{"compound": "IrPt2Zn6", "space_group": "C2/m", "method": "DFT (r2SCAN)", "shear modulus [GPa]": 56.3, "Young's modulus [GPa]": 150, "Poisson ratio": 0.33, "density [g/cm³]": 12.8, "hydrostatic bulk modulus [GPa]": 149, "universal anisotropy index": 1.1}
{"compound": "Sc2(SO3)3", "space_group": "P63/m", "method": "DFT (r2SCAN)", "shear modulus [GPa]": 12.8, "Young's modulus [GPa]": 31.0, "Poisson ratio": 0.21, "density [g/cm³]": 2.56, "hydrostatic bulk modulus [GPa]": 14.1, "universal anisotropy index": 5.6}